Q: What does r²SCAN give for NaBa3Nd3Si6O20 (Ama2)?
A: The hole effective mass along [001] is 5.1 m₀.

Task: estimate the r²SCAN result for Pu5Pt3 (P63/mcm, hexagonal).
Answer: magnetization M 0.00 Bohr magnetons per atom

Task: estimate the r²SCAN result for FeNiPd (C2/m).
Answer: Fe 3d partial density of states at the Fermi level per eV per Fe atom 0.60, Ni 3d partial density of states at the Fermi level per eV per Ni atom 0.63 and Pd 4d partial density of states at the Fermi level per eV per Pd atom 0.24

Q: What does r²SCAN+rVV10 give for BaSn4Sb2 (R-3m)?
A: The ΔH_f is -0.23 eV/atom.